DFT results

| crystal | space group | functional | mean interband ε2 from 800 to 2500 nm |
|---|---|---|---|
| Ba2MgIn4Al3 | P-4m2 | DFT (r2SCAN) | 27 |
| TiTaB | Cmcm | DFT (r2SCAN) | 27 |
| NiV2S6 | C2/m | r2SCAN+rVV10 | 9.4 |
| YMgPdZn | F-43m | DFT (r2SCAN) | 26 |
| La2Pd5 | Cccm | DFT (r2SCAN) | 32 |
| NbAlB | Cmcm | DFT (r2SCAN) | 14 |
| Y3RuIn3Ge2 | P-62m | DFT (r2SCAN) | 17 |
| Mg3IrIn3Ge2 | P-62m | DFT (r2SCAN) | 17 |
| ScNiSn2 | Cmcm | DFT (r2SCAN) | 30 |
| U2Co3Si | P63/mmc | DFT (r2SCAN) | 46 |
| ZrNiPd2 | P4/mmm | DFT (r2SCAN) | 14 |
| Ti2MnRh2CuAl2 | P-4m2 | DFT (r2SCAN) | 24 |
| Ti2Si2AsSe | P4mm | DFT (r2SCAN) | 21 |
| YCu6In6 | Immm | DFT (r2SCAN) | 39 |
| BaNi2P4 | Fddd | DFT (r2SCAN) | 21 |
| SrZnGe | P63/mmc | DFT (r2SCAN) | 8.8 |
| ScCuAg | P4/nmm | DFT (r2SCAN) | 20 |
| VWC | P3m1 | DFT (r2SCAN) | 30 |
| Au4Al | Cmmm | DFT (r2SCAN) | 43 |
| BaAg2SnGe | I4mm | DFT (r2SCAN) | 11 |
| TaRhGa | P-62m | DFT (r2SCAN) | 25 |
| Dy5Tl3 | P63/mcm | DFT (r2SCAN) | 27 |
| MgPt4Cu3 | Pmma | DFT (r2SCAN) | 41 |
| Y3Co2Sn7 | Cmmm | DFT (r2SCAN) | 28 |